Task: estimate the r²SCAN result for Sc3Rh5Si2 (P4/mbm).
Answer: mean Bader basin volume V_Bader of Sc 10.5 Å3, mean Bader basin volume V_Bader of Rh 20.7 Å3 and mean Bader basin volume V_Bader of Si 10.4 Å3

Q: What does r2SCAN+rVV10 give for hexagonal Cs3 Er2 I9 (No. 194)?
A: The mean Bader basin volume V_Bader of Cs is 42.6 Å3, the mean Bader basin volume V_Bader of Er is 16.1 Å3 and the mean Bader basin volume V_Bader of I is 51.9 Å3.

Task: estimate the r2SCAN+U result for monoclinic F6 Pu1 V1 (No. 12).
Answer: mean Bader basin volume V_Bader of Pu 19.6 Å3, mean Bader basin volume V_Bader of V 7.8 Å3 and mean Bader basin volume V_Bader of F 16.8 Å3

Q: What does r²SCAN give for Sc2VAl3 (R-3m)?
A: The mean Bader basin volume V_Bader of Sc is 12.8 Å3, the mean Bader basin volume V_Bader of V is 18.1 Å3 and the mean Bader basin volume V_Bader of Al is 21.8 Å3.

Q: What does r²SCAN give for triclinic Al1 Li1 Mo2 O8 (No. 2)?
A: The mean Bader basin volume V_Bader of Li is 3.3 Å3, the mean Bader basin volume V_Bader of Al is 3.2 Å3, the mean Bader basin volume V_Bader of Mo is 10.3 Å3 and the mean Bader basin volume V_Bader of O is 15.3 Å3.

Task: estimate the r2SCAN+U result for trigonal Ba1 Cr1 F6 In1 (No. 156).
Answer: mean Bader basin volume V_Bader of Ba 23.3 Å3, mean Bader basin volume V_Bader of In 23.1 Å3, mean Bader basin volume V_Bader of Cr 7.5 Å3 and mean Bader basin volume V_Bader of F 13.3 Å3

Q: What does r²SCAN give for ScTaNb4 (P-1)?
A: The mean Bader basin volume V_Bader of Sc is 11.8 Å3, the mean Bader basin volume V_Bader of Ta is 20.7 Å3 and the mean Bader basin volume V_Bader of Nb is 20.1 Å3.

Task: estimate the r²SCAN result for La3Sn (I4/mmm).
Answer: mean Bader basin volume V_Bader of La 29.3 Å3 and mean Bader basin volume V_Bader of Sn 40.8 Å3